Computed values

[HSE06] GaAs, Ga vacancy (VGa), charge -1, spin 1, about C3v symmetry, nucleus: As with 4 Ga at 2.45 to 2.48 Å, 4.13 Å from the atom with the most spin, mean of 6 alike (remark: probably depends on the cell's size): quadrupole coupling eQVzz/h of ⁷⁵As = 13.3 MHz, field-gradient asymmetry η = 0.75, net spin on the atom (in its Voronoi cell) = 0.043 electrons, net s spin on the atom (in its PAW sphere) = 0.001 electrons, net p spin on the atom (in its PAW sphere) = 0.025 electrons